{"formula": "single Sb dopant replacing a host atom 5.2 Å under the Mo(111) surface", "xc": "BEEF-vdW on rescaled rev-vdW-DF2 geometries", "remark": "the same calculation in rev-vdW-DF2 missed its lab check on pure metals", "Sb-on-Mo defect formation energy E_f (chemical potentials: gas-phase SbH3 − 3/2 H2 for Sb, elemental solid for Mo) [eV]": -0.23}
{"formula": "Ni in place of one Ti atom in the top plane of the Si/Ti-terminated C54-TiSi2(131) surface", "case": "axes a < b < c", "xc": "r2SCAN+rVV10 on rescaled rev-vdW-DF2 geometries", "remark": "the same calculation in rev-vdW-DF2 missed its lab check on pure metals", "substitution energy relative to bulk Ti and ferromagnetic bulk Ni [eV]": 0.12, "energy of segregation from the corresponding site 4.6 Å deep to this site (negative if favorable) [eV]": -1.82}